Computed values

crystal, symmetry, method, magnetic moment [μB per atom]
orthorhombic Ga3O2N, Cmce, r²SCAN, 0.00
Cu12Si12O37, P1, r2SCAN+U, 0.00